Calculated properties

Al3B5N8 (space group P-6m2), at 6 GPa by DFT (LDA) (remark: doubtful: the cells may differ in a second way, such as a distortion that only some of them made, so their differences needn't come from the stated change) → calculated energy gap 0.00 eV
Na2Se4SiZn (space group No. 121), on the lattice of Na2CdSiSe4 by DFT-HSE06 → calculated energy gap 1.87 eV
Bi2GaS6Sb (space group No. 160), at 6 GPa by TPSSh → calculated energy gap 0.46 eV
CGaTaZr (space group No. 164), P-3m1 order with 0% unlike pairs by DFT-PBEsol → calculated energy gap 0.00 eV